DFT results

| Compound | Symmetry | Case | Method | Remark | Isotropic ²⁵Mg hyperfine coupling a [MHz] | Axial ²⁵Mg hyperfine coupling b (A∥ = a + 2b) [MHz] |
|---|---|---|---|---|---|---|
| MgO | Fm-3m | N on O's site next to interstitial H, charge +1, spin 1/2, about Cs symmetry, nucleus: Mg with 1 H at 1.94 Å, 5 O at 1.96 to 2.14 Å and 1 N at 2.29 Å, 2.29 Å from the atom with the most spin, mean of 2 alike | DD-PBE0 on HSE06 geometries | the isotropic part lacks core polarization | 2.41 | -0.68 |